Computed values

Task: estimate the rev-vdW-DF2//r²SCAN+rVV10 result for the etch step (*Si)(*SiH)2Si• + C2F6(g) → (*Si)(*SiH)2SiF + CF3(CF2)(g) (the dangling bond taking F from C2F6) on Si(110):H (1 H per top Si) (computational cell spanning 1.25 nm² in the surface plane) (remark: not checked against measurements).
Answer: adsorption energy before reaction (negative if bound) -0.17 eV, reaction energy (from the separated reactants to the separated products) -0.42 eV, reaction energy (from the separated reactants to the adsorbed products, before desorption) -0.64 eV and desorption energy of the gaseous product 0.22 eV

Task: estimate the r²SCAN+rVV10 result for the etch step (*N)2(*NH)Si(CF3) + H2O(g) → (*N)2(*NH)Si(OH) + CHF3(g) (H2O replacing CF3) on β-phase Si3N4 (0001) surface functionalized with NH2 at 6.0 groups/nm² and NH at 6.0 groups/nm² (computational cell spanning 1.50 nm² in the surface plane) (remark: not checked against measurements).
Answer: adsorption energy before reaction (negative if bound) -0.54 eV and reaction energy (from the separated reactants to the separated products) -1.47 eV

Q: What does rev-vdW-DF2//r²SCAN+rVV10 give for the reaction Al-O-H* + SiH(NMe2)3 → Al-O-SiH(NMe2)2* + HNMe2 (next cycle's ligand exchange; following O-H* + AlMe3 → O-AlMe2* + CH4 and then O-AlMe2* + H2O → O-AlMe(OH)* + CH4 and then O-AlMe(OH)* + H2O → O-Al(OH)2* + CH4; the grafted Al is bonded to one O and one OH of the surface) on α-cristobalite SiO2(101) surface with 4.9 single silanol groups/nm² (calculated in a cell of 1.63 square nanometers) (remark: not checked against measurements; the starting surface has a lower form)?
A: The adsorption energy before reaction (negative if bound) is -1.07 eV, the reaction energy (from the separated reactants to the separated products) is -0.83 eV, the reaction energy (from the separated reactants to the separated products, at the best site found) is -1.42 eV, the reaction energy (from the separated reactants to the adsorbed products, before desorption) is -1.24 eV and the desorption energy of the gaseous product is 0.41 eV.

Task: estimate the HSE06-D3(BJ)//r²SCAN+rVV10 result for the reaction Ge-H* + Ti(NMe2)4 → Ge-NMe2* + TiH(NMe2)3 (ligand's swap with surface hydrogen) on H-passivated Ge(100)-(2×1), each dimer atom bonded to one H (cell cross-section 1.28 nm² parallel to the surface) (remark: not checked against measurements).
Answer: adsorption energy before reaction (negative if bound) -0.82 eV, reaction energy (from the separated reactants to the separated products) 0.79 eV, reaction energy (from the separated reactants to the adsorbed products, before desorption) -0.01 eV and desorption energy of the gaseous product 0.80 eV